First-principles data

CuSc₃O₅ [Pbam], element: Cu
functional: harmonic phonons in HSE06 (as a correction to r²SCAN's)
minimum Γ-point optical mode frequency with the HSE06 hybrid functional (imaginary modes negative): 58 1/cm
maximum HSE06 phonon frequency at Γ (no NAC): 702 1/cm
lowest phonon frequency at cell-doubling wavevectors (HSE06, negative if imaginary): 39 1/cm
frequency of the most unstable phonon mode in HSE06 (negative, or 0 if all modes are stable): 0 1/cm
highest phonon wavenumber from the HSE06 hybrid functional: 710 1/cm
average vibrational frequency calculated with the HSE06 hybrid functional: 344 1/cm